Computed values

compound & space group & system & theory & density of states within about 0.4 eV of the Fermi level [states/eV per atom] \\
\hline
HfTa2Nb3N6 & Pm & neutral N vacancy (next to 3 Nb and 3 Ta), 24-atom cell & PBEsol & 0.324 \\
Mo3AlC2 & P63/mmc & Pb substituting for Al, 25% Pb & r²SCAN & 0.668 \\
CaHfCu7Hg3 & Pm, monoclinic & Ag_{Cu} defect (site 1 of 7), 14.3% Ag-doped & PBEsol & 0.481 \\
BaRh2AsP & I4mm, tetragonal & - & PBEsol & 0.595 \\